First-principles data

| Formula | Symmetry | System | Method | Remark | N 1s core-level shift relative to the perfect crystal [eV] |
|---|---|---|---|---|---|
| wurtzite GaN | P63mc | B on Ga's site next to Zn on Ga's site, charge -1, atom: N with 1 B at 1.59 Å, 2 Ga at 1.96 to 1.97 Å and 1 Zn at 2.08 Å, 1.6 Å from the defect | PBEsol ΔSCF on r2SCAN geometries | such values missed their lab check | -0.61 |